DFT results

We ran GGA-PBEsol on Nb₁₂Si₁₁B(120) surface (Amm2) and found that its surface energy is 1.95 J/m^2.
When C₄₉O(134̄1) surface (R3m) is calculated with r2SCAN meta-GGA (remark: may be polar), the surface energy is 4.00 J/m^2.
We ran r2SCAN meta-GGA on W₄ReB₂P(111) surface (I4/mcm) and found that its surface energy is 2.20 J/m^2.
When Sc₂Pt(210) surface (Pnma) is calculated with r2SCAN meta-GGA, the surface energy is 1.49 J/m^2.
When TiTaW₂(100) surface (Fm3̄m) is calculated with r2SCAN meta-GGA, the surface energy is 2.96 J/m^2.
When CuGaCOCl₄(012) surface (P1̄) is calculated with r2SCAN+rVV10 (remark: perhaps lowered by a distortion), the surface energy is 0.12 J/m^2.
We ran r2SCAN meta-GGA on Be₈Ge₈BiP₁₅(010) surface (P1) (remark: may be polar) and found that its surface energy is 0.99 J/m^2.
When OsSeS(100) surface (Pca2₁) is calculated with r2SCAN meta-GGA, the surface energy is 1.33 J/m^2.
We ran r2SCAN meta-GGA on MnAu₅In(111) surface (Cm) and found that its surface energy is 0.91 J/m^2.
We ran r2SCAN meta-GGA on the (10-11) surface of V5S8 (P3m1) and found that its surface energy is 0.52 J/m^2.
We ran r2SCAN meta-GGA on the (0001) surface of Mg5Hg3 (P63/mcm) and found that its surface energy is 0.67 J/m^2.
When the (110) surface of ThAuH (Cmcm) is calculated with r2SCAN meta-GGA, the surface energy is 1.34 J/m^2.
When MgWN₂(011̄5) surface (R3m) is calculated with r2SCAN+rVV10 (remark: may be polar), the surface energy is 3.10 J/m^2.
We ran r2SCAN meta-GGA on RuGaAl(110) surface (I4mm) and found that its surface energy is 1.66 J/m^2.
When the (114) surface of Mn3Co4Al (I4/mmm) is calculated with r2SCAN meta-GGA, the surface energy is 2.40 J/m^2.
We ran DFT-LDA on the (11-21) surface of Rh3SnGe2 (P6/mmm) and found that its surface energy is 1.49 J/m^2.
We ran r2SCAN meta-GGA on LaCu₃Ni₄O₁₂(310) surface (Im3̄) and found that its surface energy is 1.39 J/m^2.
We ran r2SCAN+rVV10 on Mg₂RhCuSb₂(100) surface (I4̄2d) and found that its surface energy is 1.29 J/m^2.
When Th₃ZrO₈(101̄4) surface (R3̄m) is calculated with r2SCAN meta-GGA, the surface energy is 0.87 J/m^2.
When Cu₃VSe₂S₂(110) surface (Cmm2) is calculated with r2SCAN meta-GGA (remark: may be polar), the surface energy is 0.67 J/m^2.
We ran r2SCAN meta-GGA on CaTe₂O₅(021) surface (Pbcn) and found that its surface energy is 0.49 J/m^2.
When the (110) surface of Mg2CuZn3 (P4332) is calculated with r2SCAN meta-GGA, the surface energy is 1.25 J/m^2.
We ran r2SCAN meta-GGA on SnGeSi₂(211) surface (I4̄2d) (remark: may be polar) and found that its surface energy is 1.17 J/m^2.
We ran r2SCAN meta-GGA on Ni₂TlPb₂Bi₄(013) surface (Pmn2₁) (NSP calculation) and found that its surface energy is 0.16 J/m^2.
We ran r2SCAN meta-GGA on ScHf₅N₃(201̄) surface (C2/m) and found that its surface energy is 2.23 J/m^2.
We ran r2SCAN meta-GGA on BeSiB₂P₄(102) surface (I4̄) and found that its surface energy is 1.47 J/m^2.
When the (010) surface of Dy3Ni3Cu (Cmcm) (no spin) is calculated with r2SCAN meta-GGA, the surface energy is 1.35 J/m^2.
We ran r2SCAN meta-GGA on Ta₃₅WN₁₈(111) surface (Cm) and found that its surface energy is 2.74 J/m^2.
We ran r2SCAN+rVV10 on Ba₂MgS₃(001) surface (Pnma) and found that its surface energy is 0.63 J/m^2.
When the (101) surface of WIr (Pmma) is calculated with r2SCAN meta-GGA, the surface energy is 3.30 J/m^2.
We ran r2SCAN meta-GGA on Zn₂Sn₅Te₈(0001) surface (R3̄m) and found that its surface energy is 0.07 J/m^2.
When Mn₂Os₃Si(100) surface (I4/mmm) is calculated with r2SCAN meta-GGA, the surface energy is 2.68 J/m^2.